Simulation summary

* β-LiFePO4, Ga-on-Fe substitution (GaFe), 1 in 4: WC net spin moment of the cell 11.03 μB, largest spin moment on one atom 3.474 μB
* orthorhombic CaSiN2 (space group Pna21, #33), C-on-N substitution (CN) (site 1 of 2), 1 in 16: r2SCAN meta-GGA net spin moment of the cell 1 μB, largest spin moment on one atom 0.416 μB
* In3AlN2P2 (space group Amm2), neutral P vacancy, 32-atom cell: HISS (remark: doubtful) net spin moment of the cell 0.250 μB, largest spin moment on one atom 0.023 μB
* kesterite Cu2ZnGeS4 (space group I-4), Sc substituting for Zn, 1 in 5: r2SCAN meta-GGA net spin moment of the cell 0.919 μB, largest spin moment on one atom 0.238 μB